Calculated properties

We ran SG4 on Hf5Fe [C2/m, #12] and found that its density of states within about 0.2 eV of the Fermi level is 1.072 states/eV per atom.

When Fe5Ge2 [Ibam, #72] ((001) in-plane biaxial strain of +2%) is calculated with PBEsol+DMFT, the largest lasting moment of a d shell in the paramagnet is 1.990 μB and the largest instantaneous moment of a d shell is 2.410 μB.